According to HSE06, Ti_Si-P_Si in β-Si3N4 (P63/m) (charge -2, spin 1/2, about C1 symmetry, nucleus: Si with 4 N at 1.68 to 1.75 Å, 3.1 Å from the atom with the most spin, the higher in isotropic coupling's size of 2 such) (remark: the isotropic part lacks core polarization) has a ²⁹Si a_iso of -26.8 MHz and a ²⁹Si anisotropic hyperfine parameter b (with A∥ = a + 2b) of -1.46 MHz.
At the HSE06 level, Zn_Al-Ga_Al in corundum (Al2O3) (charge 0, spin 1/2, about C1 symmetry, nucleus: O with 3 Al at 1.84 to 1.92 Å and 1 Zn at 2.16 Å, 2.66 Å from the atom with the most spin) (remark: HSE06, which gave the structure, may spread the hole too far) shows a ¹⁷O Fermi contact term of -4.84 MHz, an anisotropic ¹⁷O hyperfine coupling constant b (A∥ = a + 2b) of -6.65 MHz, an eQV_zz/h at the ¹⁷O nucleus of 2.94 MHz, an EFG asymmetry (V_xx − V_yy)/V_zz of 0.22, a ∫(ρ↑ − ρ↓) dV over the atom's Voronoi cell of 0.036 electrons and a s-projected spin magnetization within the atom's PAW sphere of 0.001 electrons.
At the rev-vdW-DF2 level, SiHCl2 on MnP-type RhSi(011) (axes b < a < c), Si termination, precovered with 20.2 Rh per nm² (surface cell area 1.58 nm²) (remark: this method missed its lab check on clean surfaces) shows a ΔE_f (vs. HCl(g), SiH4(g), H2(g)) of -4.39 eV.
According to ωB97M-V//r2SCAN+rVV10, HBr on fluorine-treated anatase TiO2(001), terminal F density 4.7 nm⁻² (associative (non-dissociative) adsorption at 0.78 nm⁻²) (remark: not checked against measurements; the real surface's reconstruction is left out) has a binding energy to the surface (negative if bound) of -0.31 eV.
At the DD-RSH-CAM level, Sr on Al's site in InAl7N8 (Cm) (an ordered alloy, on the 2a site with 4 N neighbours at a mean 1.91 Å) (remark: a charge may not be stable; this method missed its lab check) shows a (1+/2+) level relative to the valence band maximum of 0.54 eV, a (1+/2+) level's depth below the conduction band minimum of 4.68 eV, a (0/1+) level relative to the valence band maximum of 1.11 eV, a (0/1+) level's depth below the conduction band minimum of 4.11 eV, a (1-/0) level relative to the valence band maximum of 1.69 eV and a (1-/0) level's depth below the conduction band minimum of 3.52 eV.
According to RPBE on r2SCAN geometries, one impact of a neutral 15 eV Ar atom on bare Ge(100), with buckled dimers (p(2×2)) (incident along the normal, aimed at a point 0.1 Å from the highest Ge atom, on a line that passes 0.10 Å from Ge at the top and 1.87 Å from Ge 1.6 Å below the top, slab at 0 K) (remark: not checked against measurements; the slab is thin for this impact; not converged with the k-mesh; one trajectory, not a mean) has a total-energy difference, final state (relaxed slab, departed species at rest) minus initial state (undisturbed slab, free projectile) of 4.75 eV.
According to ωB97M-V/SMD//B3LYP-D4 with no outer waters, the aqueous conversion of [Ba(HO2)(H2O)8]⁺ (capped square antiprismatic, singlet, ligand bound by 1 OH, protonated at coordinated O) to [Ba(HO2)(H2O)8]⁺ (capped square antiprismatic, singlet, ligand bound by 1 O, protonated at O) (ligand, in any protonation state: peroxide) (remark: not checked against measurements) has a standard-state Gibbs free energy change (25 °C) of 2.7 kJ/mol.
According to r2SCAN+rVV10, Ru_3 cluster on 1L-MoTe2 (energetically best arrangement flat on the substrate) (remark: the flat form isn't level) has a minimum Ru–Ru distance within the cluster of 2.32 angstrom, a d_min(Te_surf) of 2.50 angstrom, a cluster net charge from Bader analysis of -0.19 e, a Hirshfeld-partitioned net spin moment on the supported cluster of 3.8 μB and an energy to detach the cluster from the support with its shape held frozen (positive if bound) of 4.74 eV.
According to r2SCAN ΔSCF on r2SCAN+rVV10 geometries, a C atom (in C16H36MgN4; bonded to 3 H and C; C-C 1.52 Å; one of 8 alike) of reacted bis(N,N'-diisopropylacetamidinato)magnesium (turned into C16H36MgN4 (with H2 from the slab, on O)) on α-cristobalite SiO2 (101) with silanol number α_OH = 4.9 nm⁻² (single silanols) (areal coverage of 0.61 per square nanometer) (remark: not checked against measurements; other products may be lower) has a core-level C 1s binding-energy shift (relative to C bonded to 3 H and C in gaseous Mg(iPr-amd)2, a mean over 8 such atoms) of 0.54 eV, an initial-state part of the C 1s shift (relative to C bonded to 3 H and C in gaseous Mg(iPr-amd)2, a mean over 8 such atoms) of 1.27 eV and a final-state (screening) part of the C 1s shift (relative to C bonded to 3 H and C in gaseous Mg(iPr-amd)2, a mean over 8 such atoms) of -0.73 eV.
According to rev-vdW-DF2 with HSE06 band edges, a F_O center in α-NbO2 (occupying 16f with 3 Nb neighbours averaging 2.08 Å, pure elements as chemical-potential references) (remark: a lower state may be missing; not checked against measurements) has a defect formation energy E^f for a mid-gap Fermi level of 0.08 eV and a q minimizing the formation energy E_f(q) at E_F = E_g/2 above the VBM of 1 e.
At the harmonic transition-state theory on optB88-vdW//rev-vdW-DF2 level, the decomposition of adsorbed Rh(acac)3 to adsorbed Rh(acac)2 and adsorbed acetylacetonate on the rhodium (111) surface precovered with 23.5 boron atoms per square nanometer (1.57 nm² cell, acac: acetylacetonate) (remark: the same calculation in rev-vdW-DF2 missed its lab check on clean surfaces' barriers; the layer has a lower arrangement that the search missed; the surface itself rearranges; the search may have missed a lower arrangement of the layer; DFT didn't follow the whole path; may be too fast, as any rise to the separated fragments isn't counted) shows a log10 of the reactive sticking coefficient at 300 °C of -0.2.
At the PBEsol level, Ni migration by the vacancy mechanism in Pt (Fm-3m) (path: the lowest for long-range travel, on Pt's site, paired with a vacancy of Pt) (remark: a rival form or path lies close; this method missed its lab check) shows a ΔP_min, lowest principal value of the transition-state elastic dipole tensor less the orientational average of the ground-state one (P > 0 for expansion) of 0.2 eV, a second-largest eigenvalue of the migration dipole tensor P_sad − ⟨P_gs⟩, ground state averaged over its orientations, positive sign for dilation of 1.0 eV and a highest principal value of the activation elastic dipole tensor (saddle point minus orientation-averaged ground state, positive for expansion) of 8.8 eV.
According to harmonic transition-state theory on r2SCAN+rVV10//rev-vdW-DF2, the reaction C2* → 2 C* on Ru/Si-terminated CsCl-type RuSi(110) precovered with 12.3 Si per nm² (0.97 nm² cell) (remark: the same calculation in rev-vdW-DF2 missed its lab check on clean surfaces' barriers; the surface itself rearranges; the saddle has no imaginary mode on a rigid slab) has a log10(k_f/s⁻¹) at 200 °C of -3.1, a log10(k_f/s⁻¹) at 300 °C of -0.3 and a log10(k_f/s⁻¹) at 400 °C of 1.7.
At the transition-state theory with Eckart tunneling on r2SCAN-D4//ωB97X-D3(BJ) level, the bimolecular gas-phase exchange PtH(CH3)(CO)2 + BH3 → PtH2(CO)2 + BH2CH3 (remark: not checked against measurements; overstated, as the saddle lies below the reactants) shows a common logarithm of the high-pressure limiting rate coefficient in cm³ molecule⁻¹ s⁻¹ at 100 °C of -13.3, a common logarithm of the high-pressure limiting rate coefficient in cm³ molecule⁻¹ s⁻¹ at 200 °C of -13.3, a common logarithm of the high-pressure limiting rate coefficient in cm³ molecule⁻¹ s⁻¹ at 300 °C of -13.3 and a common logarithm of the high-pressure limiting rate coefficient in cm³ molecule⁻¹ s⁻¹ at 400 °C of -13.3.
According to r2SCAN-D4//ωB97X-D3(BJ), the vapor-phase oxidative addition (OA) step NiCl2 + HI → NiHCl2I (remark: the same calculation in ωB97M-V missed its lab check on transition metals' reaction enthalpies; spin-contaminated; a species has a lower, rearranged form) has a ΔH_rxn at 298 K of 87.0 kJ/mol.
At the LAK on r2SCAN geometries level, a Ga atom (bonded to 4 O; 3.97 Å from the defect) at an O vacancy (charge 0; the missing O was bonded to 1 Ga and 3 Zn; nearest metals Ga at 1.6 Å, Zn at 1.6 Å, Zn at 2.1 Å, Zn at 2.4 Å and Ga at 3.4 Å) in amorphous oxide with a metal composition of In:Ga:Zn = 1:3:6 (remark: such values missed their lab check; a learned potential made the glass) shows a ⁷¹Ga quadrupolar coupling constant C_Q of 25.5 MHz.
At the HSE06 on r2SCAN geometries level, a Zn atom (bonded to 3 O; 2.56 Å from the defect) at interstitial H (charge -1; as a hydroxyl; nearest metals Ga at 2.4 Å, Zn at 2.4 Å, Zn at 2.5 Å, Zn at 2.6 Å and Zn at 2.7 Å) in a-Ga-Zn-O (cation ratio Ga:Zn = 1:2) (remark: such values missed their lab check; a learned potential made the glass; metals trap two of the electrons, and in HSE06 such forms are almost never as stable as charge +1) shows a nuclear quadrupole coupling constant C_Q of ⁶⁷Zn of -13.5 MHz.
At the rev-vdW-DF2 level, the transition state for diffusion of B into the Al-terminated θ-CuAl2(001) surface (B areal density 1.4 × 10¹⁴ cm⁻², lowest-energy subsurface site no deeper than 2.15 Å ↔ lowest-energy site at 2.15–5 Å depth) shows a largest shift in a host atom's position of 0.55 angstrom and a deformation energy E_def of the host lattice of 0.90 eV.
At the ωB97X-D3(BJ) level, the reactant complex of the gas-phase abstraction Rh(MeCp)(chd) + NH2 → Rh(cyclo[CH2CHCHCHCHCH])(MeCp) + NH3 (doublet; chd: 1,3-cyclohexadiene) shows a ΔS with respect to the free reactants at 298 K and 1 bar of -145.4 J/(mol K), an internuclear distance R(Rh–N) of the additional bond between the two reactant fragments of 1.92 angstrom, a Mayer bond order (MBO) of the additional Rh–N bond linking the reactants of 0.90, a Hirshfeld charge of the first reactant fragment of 0.19 e and a net spin population (α − β) on the first reactant moiety of 0.71.
At the PBEsol ΔSCF on HSE06 geometries level, an O atom (bonded to 2 Si at 1.66 to 1.67 Å with an angle of 142°; 1.7 Å from the defect's centre; 0.1 Å into the amorphous HfO2 from the interface) at a Si dangling bond (backed by two Si and one O) (charge 0; spin moment 1 μB; 0.5 Å into the Si from the interface) in a stack of HfO2-covered Si(001) (remark: atoms' shifts narrowly missed their lab check; one small model of the interface) shows an initial-state (IS) core-level shift ΔE_IS of O 1s, with the mean binding energy inside the defect-free amorphous HfO2 taken as zero of 0.87 eV and a screening contribution to the O 1s binding-energy shift with respect to the average inside the a-HfO2 without the defect of -0.07 eV.
According to r2SCAN+rVV10, AlN(0001), with three F for every four top Al atoms, after replacing 4.0 N per nm² by 3 F each (1.00 nm² surface cell) (remark: a rebuilt layer, which a real surface needn't reach; from a provisional projection; the polar slab has an unscreened field) has a mean ICOHP of the intact back bonds to F before the modification (lifted surface Al bonded to 3 F of the added atoms) of -5.19 eV and a mean ICOHP of the intact back bonds to F after the modification (lifted surface Al bonded to 3 F of the added atoms) of -4.45 eV.
At the harmonic transition-state theory on optB88-vdW//rev-vdW-DF2 level, the elementary step Mo((CH3)3CN)2Cl2* → Mo((CH3)3CN)2Cl* + Cl* on an Si-precovered (11.4 nm⁻²) Mo(110) slab (surface cell area 1.75 nm²) (remark: the same calculation in rev-vdW-DF2 missed its lab check on clean surfaces' barriers; the surface itself rearranges; an adsorbed state may be short-lived; may be too fast, as any rise to the separated fragments isn't counted) shows a log10(k_f/s⁻¹) at 200 °C of 10.1, a log10(k_f/s⁻¹) at 300 °C of 10.6 and a log10(k_f/s⁻¹) at 400 °C of 11.0.
At the RPBE//PBE0-D3(BJ) level, the gas-phase reaction CH3C(CH3)NCHCH2 → CH3C(CH3)NH + C2H2 (remark: not checked against measurements) shows an enthalpy of reaction at 298 K of 135.5 kJ/mol.
According to harmonic transition-state theory on rev-vdW-DF2, the elementary step Ir(1,5-cyclooctadiene)(cyclopentadienyl)* → Ir(cyclo[CCH2CH2CHCHCH2CH2CH])(cyclopentadienyl)* + H* over Ir(111) (cod: 1,5-cyclooctadiene) (remark: this method missed its lab check on barriers; an adsorbate's ring lies on the surface, and has nearly left its metal) has a log10 of the backward rate constant in site⁻¹ s⁻¹ at 300 °C and unit coverages of -12.5.
According to PW6B95-D3(BJ)//ωB97X-D3(BJ), an intermediate of the gas-phase ligand exchange AlF3 + Al(N(CH3)2)3 → Al(N(CH3)2)F2 + Al(N(CH3)2)2F (singlet, with both the old and the new bonds) (remark: not checked against measurements) has an enthalpy relative to the separated reactants at 298 K of -238.2 kJ/mol.
At the RPBE//rev-vdW-DF2 level, scission of surface-bound NH2NH into surface-bound NH2 and NH on Ni(111) (remark: not checked against measurements) shows a reaction energy for separately adsorbed reactants and products of -1.23 eV.
At the HSE06 on r2SCAN geometries level, an O atom (bonded to 3 Zn; 3.00 Å from the defect) at an O vacancy with one H 3.7 Å away (charge -1; as H on metal; the missing O was bonded to 1 In and 2 Zn; the metals nearest to the vacant site are In at 1.7 Å, Zn at 1.8 Å, Zn at 1.9 Å, Zn at 2.5 Å and Zn at 3.2 Å) in low-density amorphous InGaZnO4 (5.24 g/cm³) (remark: such values missed their lab check; a learned potential made the glass; metals trap two of the electrons, and in HSE06 such forms are almost never as stable as charge +1) shows an electric quadrupole coupling constant C_Q of the O-17 nucleus of 4.04 MHz.
At the PBE0-D3(BJ)/SMD//B3LYP-D4 level, aqueous HF–H3PO4 etching of the Si-O bond of Si(OH)2-O in the ring cluster Si(OH)2O(SiH2O)2 (model of strained SiO2) (associative route in 1 M pre-associated etchant with 3 extra explicit solvent waters) (remark: this method missed its lab check; the change with temperature is unreliable) shows a common logarithm of the transition-state theory (TST) rate per bond per second with 1 molar pre-associated etchant at 80 °C of 3.3 and a common logarithm of the transition-state theory (TST) rate per bond per second with 1 molar pre-associated etchant at 160 °C of 3.1.
At the harmonic transition-state theory on RPBE//rev-vdW-DF2 level, the Ru(dmbd)(CO)3* → Ru(CO)3* + dmbd* step on a ruthenium(10-15) surface precovered with 5.9 CO per nm² (1.69 nm² cell, dmbd: 2,3-dimethylbutadiene) (remark: no saddle was found on the path; may be too fast, as any rise to the separated fragments isn't counted) shows a log10(k_f/s⁻¹) at 200 °C of 6.8, a log10(k_f/s⁻¹) at 300 °C of 8.2 and a log10(k_f/s⁻¹) at 400 °C of 9.3.
At the ωB97M-V/C-PCM//B3LYP-D4 level, the reaction SiF(NH2)2(N(SiH3)2) + H2O2 → SiF(NH2)2(OOH) + SiH3(NHSiH3) in aqueous solution (1 molar in pure water, molecules treated as undissociated, explicit solvent omitted) (remark: checked against only a few measurements) shows a Δ_rG(25 °C) of -21.6 kJ/mol.
According to B3LYP-D4/C-PCM, the intermediate for Si-O bond breaking in SiO2 wet etching by aqueous F⁻ (cluster model Si(OH)2F-OSi(OH)3) (2 further explicit waters, etchant at 1 mol/L, associative path; at this point: adduct) has a distance between the central Si and the leaving O of 1.668 angstrom.
At the LAK on r2SCAN geometries level, an O atom (bonded to 2 In and 2 Zn; 3.42 Å from the defect) at an O vacancy holding one H (charge -1; as H on metal; the missing O was bonded to 1 In, 1 Ga and 2 Zn; nearest metals Ga at 2.0 Å, Zn at 2.1 Å, Zn at 2.1 Å, In at 2.5 Å and Ga at 3.3 Å) in amorphous In-Ga-Zn oxide (In:Ga:Zn = 3:1:2) (remark: such values missed their lab check; a learned potential made the glass; it may ionize in a larger cell; metals trap two of the electrons, and in HSE06 such forms are almost never as stable as charge +1; the sign means little, as η is near 1) shows an electric quadrupole coupling constant C_Q of the O-17 nucleus of -1.44 MHz.